At the G0W0 from HSE06 level, CaCoF6 (R-3) (start: HSE06) shows a HSE06+G0W0 band gap of 5.02 eV, a spin-conserving Eg^dir (G0W0/HSE06) of 5.19 eV, a CBM exchange splitting (G0W0, HSE06 starting point) of 1.04 eV and an exchange splitting of the valence band maximum from G0W0 on top of HSE06 of 0.61 eV.
According to G0W0 from HSE06, MgMn2SnO6 (R3) (start: HSE06) has a HSE06+G0W0 band gap of 1.53 eV, a spin-conserving Eg^dir (G0W0/HSE06) of 1.65 eV, a CBM exchange splitting (G0W0, HSE06 starting point) of 1.10 eV and an exchange splitting of the valence band maximum from G0W0 on top of HSE06 of 2.81 eV.
At the G0W0 from HSE06 level, Sr2La2Cr3MoO12 (C2/m) (start: HSE06) shows a HSE06+G0W0 band gap of 1.77 eV, a spin-conserving Eg^dir (G0W0/HSE06) of 1.85 eV, a CBM exchange splitting (G0W0, HSE06 starting point) of 0.70 eV and an exchange splitting of the valence band maximum from G0W0 on top of HSE06 of 0.85 eV.